First-principles data

1. free-standing (111) slab of polar orthorhombic (Pca21) ZrO2 with 5 cation layers, ε_biaxial = +3%, bare slab, polar axis ∥ [001]: one-shot HSE06 on r²SCAN+rVV10 orbitals and geometries (remark: not checked against measurements; the k-mesh can miss a band edge) electron affinity χ of the positively poled surface, referenced to the bulk conduction band minimum 2.01 eV, bulk-based EA of the negatively polarized surface 2.39 eV
2. bare NiAl(110) vs. a-SiO2, σ(OH) = 4.1 nm⁻², initial uptake of MoCl5 after the inhibitor aniline (100 Pa; a full layer wherever it stays), precursor supplied at 10 Pa: transition-state theory on rev-vdW-DF2//r²SCAN+rVV10 (no better than guessing on published processes) (remark: this method missed its lab check on sticking probabilities; first steps on ideal surfaces, not a film's selectivity; one patch of a glass that a learned potential made; the slab has a lower form; this approach missed its lab check on selectivity) decades of uptake selectivity, NiAl(110) over SiO2, at 250 °C 2.0, decades of uptake selectivity, NiAl(110) over SiO2, at 400 °C 2.5, decades of uptake selectivity, NiAl(110) over SiO2, at 550 °C 2.8
3. clean Ru(0001), inhibitor layer of CF3C2H4SH (bound by CF3C2H4SH → C3H4SF3* + ½ H2), surface cell area 1.57 nm²: rev-vdW-DF2//r²SCAN+rVV10 (remark: r2SCAN+rVV10 missed its lab check on layers' densities and losses) incremental reaction energy per molecule from 0 to 0.6 molecules per nm² -2.43 eV, incremental reaction energy per molecule from 0.6 to 1.3 molecules per nm² -2.39 eV, incremental reaction energy per molecule from 1.3 to 1.9 molecules per nm² -2.34 eV, incremental reaction energy per molecule from 1.9 to 2.5 molecules per nm² -2.39 eV, incremental reaction energy per molecule from 2.5 to 3.2 molecules per nm² -2.32 eV, incremental reaction energy per molecule from 3.2 to 3.8 molecules per nm² -2.41 eV
4. thermal ALD of NiAl on Al/Ni-terminated NiAl(110) from Ni(iPr-dad)2, then Al(N(CH3)2)3, then H2, doses: 10 Pa for 2 s then 100 Pa for 10 s then 100 Pa for 10 s, with 5 s purges, iPr-dad: 1,4-diisopropyl-1,4-diazabutadiene: a mean-field microkinetic model on r²SCAN+rVV10//rev-vdW-DF2 (worse than guessing on published processes) (remark: this model missed its lab check; the model has no sink for the precursor's carbon, so any that stays limits growth; no sign that the precursor is stable) top of the ALD temperature window over a 50 to 400 °C sweep 400 °C
5. gaseous Ti(vinyl)(OMe)3⁺, doublet, cation of: trimethoxo(vinyl)titanium: ωB97X-D3(BJ) Ti–C distance (center to ligand) 2.324 Å, Ti–O distance (center to ligand) 1.735 Å, smallest carbon–titanium–oxygen angle 101 °, widest angle at titanium between Ti–C and Ti–O bonds 110 °, θ_min(O–Ti–O) 113 °, largest angle subtended at Ti by two O atoms 115 °
6. diamond(111), with one H on each top C atom, band of the bend of CH bonded to three C (2 modes per cell) at the reacting site before the step C-H* + HfCl4 → C-HfCl3* + HCl, 0.9 nm² cell: rev-vdW-DF2 (remark: not checked against measurements) absolute IR intensity A per cell (E-field perpendicular to the surface) 0.0 km/mol
7. bare β-Ga2O3 (010) surface, Cl atom (in Cl3Hf; bonded to Hf) of the adsorbed product of the step HfCl4 → HfCl3* + Cl*, surface coverage 0.73 nm⁻²: PBEsol ΔSCF on r²SCAN+rVV10 geometries (remark: its lab check passed, but had no case like this; the surface is metastable, as it has a lower form; the product may have lower forms) Cl 2p3/2 XPS binding energy referred to the vacuum level of the surface before adsorption and calibrated to a single measured peak 205.20 eV
8. one Mo atom on free-standing monolayer 1H-MoS2 with Re in place of one Mo: RPBE on r²SCAN+rVV10 geometries (remark: not checked against measurements; a trap on the path costs more to leave; assumes that the spin changes freely) out-of-plane migration barrier through the layer from the landing site 1.91 eV
9. clean Mo(110), reaction MoCl5 → MoCl4* + Cl* at a full inhibitor layer of pyridine (bound by pyridine → C5H4N* + ½ H2; 4.6 per nm²), surface cell area 1.54 nm²: rev-vdW-DF2//r²SCAN+rVV10 (remark: not checked against measurements; other bonds change too) energy change of reaction from isolated reactants to adsorbed products -1.68 eV
10. In4PtSr (space group Cmcm, orthorhombic), after r2SCAN structural relaxation, unit cell with a < c < b: PBEsol + Boltzmann transport with a constant mean free path (remark: the same calculation in r2SCAN missed its lab check) effective carrier density derived from the magnitude of the averaged Hall coefficient at 295 K 6.18 ×10²² cm⁻³, Hall mobility at 295 K normalized to a 1 nm mean free path 0.566 cm²/Vs
11. Zr3O (space group R32, rhombohedral), relaxed using the r2SCAN functional: r²SCAN ballistic conductance per unit area across the (0001) plane 0.232 ×10¹⁵ S/m², ballistic conductance per unit area across the (10-10) plane 0.140 ×10¹⁵ S/m², ballistic conductance per unit area across the (11-20) plane 0.140 ×10¹⁵ S/m², ballistic conductance per unit area across the (10-11) plane 0.144 ×10¹⁵ S/m²
12. gaseous CHF2CF: ωB97M-V//ωB97X-D3(BJ) (remark: not checked against measurements) adiabatic electron affinity (AEA) 1.45 eV
13. InGaZnO4 quenched into the amorphous state at 270 K ps⁻¹, Zn atom (bonded to 4 O at 1.89 to 2.11 Å), melt-quench model no. 7, without defects: LAK on r²SCAN geometries (remark: such values missed their lab check; a learned potential made the glass; the sign means little, as η is near 1) ⁶⁷Zn NMR quadrupolar coupling parameter C_Q -26.5 MHz
14. SiH3NSiH2⁻ formation by gas-phase elimination of atomic H from NSi2H6⁻, parent molecule: disilylaminyl radical: ωB97M-V//ωB97X-D3(BJ) (remark: not checked against measurements) ΔE of dissociation at 0 K 3.73 eV
15. amorphous In-Ga-Zn oxide (In:Ga:Zn = 10:1:1), In atom (bonded to 6 O; 2.79 Å from the defect) at an O vacancy holding two H (charge +2; as one H on metal and a hydroxyl; the missing O was bonded to 4 In; nearest metals In at 2.1 Å, In at 2.2 Å, In at 2.3 Å, In at 2.3 Å and In at 3.4 Å): HSE06 on r²SCAN geometries (remark: such values missed their lab check, which had only other elements; a learned potential made the glass; the sign means little, as η is near 1) ¹¹⁵In NQCC (C_Q) 110 MHz
16. amorphous In-Ga oxide (In:Ga = 1:1), O atom (bonded to 3 In and 1 Ga; 2.87 Å from the defect) at interstitial H (charge -1; as a hydroxyl; nearest metals Ga at 2.4 Å, Ga at 2.5 Å, Ga at 2.5 Å, Ga at 2.8 Å and In at 2.9 Å): r²SCAN (remark: such values missed their lab check; a learned potential made the glass; it may ionize in a larger cell; metals trap two of the electrons, and in HSE06 such forms are almost never as stable as charge +1; includes a lasting rearrangement of the glass) ¹⁷O quadrupolar coupling constant C_Q -2.80 MHz, electric field gradient asymmetry parameter 0.39
17. baddeleyite-type HfO2, arsenic replacing hafnium, M_tot = 1 μ_B at q = -2, M_tot = 0 μ_B at q = -3: HISS (remark: one charge is never the lowest (negative U); the same atoms are lower as another defect; the host also self-traps holes; such values missed their lab check) vertical optical emission energy, defect to valence band, charge -3 before capture 4.51 eV
18. gas-phase dissociation Fe(dmbd)(CO)2⁺ → Fe(CO)2 + dmbd⁺, dmbd: 2,3-dimethylbutadiene: ωB97M-V//ωB97X-D3(BJ) (remark: not checked against measurements; a ground state's spin is unsure) ΔE of dissociation at 0 K 3.89 eV
19. interstitially incorporated La in amorphous AlN, q = +2 e, Fermi level in mid-gap, arithmetic mean over the global-minimum sites of the cells: DD-PBE0 on r²SCAN geometries (remark: not checked against measurements; a learned potential made the glass; charge or spin leaves the guest in some cells; the glass settled further in some cells) formation energy with μ_La set to the energy of an isolated La atom -4.23 eV
20. Al3Ti (space group I4/mmm, tetragonal), Mg solute, element-rich limits at μ_i = μ_i(pure element) or where a vacancy formation energy reaches zero, other compounds neglected: RPBE on r²SCAN geometries (remark: the same calculation in r2SCAN missed its lab check; this route is in doubt) equilibrium activation energy for diffusion by the Al vacancy mechanism, relative to its most stable site (Ti-rich limit) 2.57 eV, equilibrium activation energy Q for diffusion via Al vacancies in the Al-rich limit, measured from its lowest-energy site 3.62 eV
21. the reaction SiH(CH3)3* → Si(CH3)3* + H* on W(110): optB88-vdW//rev-vdW-DF2 (remark: the same calculation in rev-vdW-DF2 missed its lab check; it probably has a faster way to split; no saddle was found on the path; a reactant or product has no intact minimum) maximum energy along the proposed reaction path, relative to the gas-phase reactant -0.96 eV
22. an O vacancy in amorphous In-Ga-Zn oxide (In:Ga:Zn = 2:3:1): r²SCAN (remark: a learned potential made the glass; not checked against measurements; the RPA puts such levels lower in energy) spread (σ) between samples of the ε(+2/0) level, each charge at its own most stable site 0.09 eV
23. the gas-phase addition RuO4 + H2O → RuO3(OH)2: CCSD(T)//ωB97X-D3(BJ) (remark: not checked against measurements; a species has a lower, rearranged form) enthalpy of reaction at 298 K 105.3 kJ mol⁻¹
24. gaseous Co(CO)(NO)(OH2), name: aqua(carbonyl)(nitrosyl)cobalt: ωB97X-D3(BJ) Hirshfeld charge of the cobalt atom 0.09 e, q_Hirshfeld(CO) -0.08 e, Hirshfeld charge on the nitrosyl ligand -0.25 e, Hirshfeld charge on the aqua ligand 0.24 e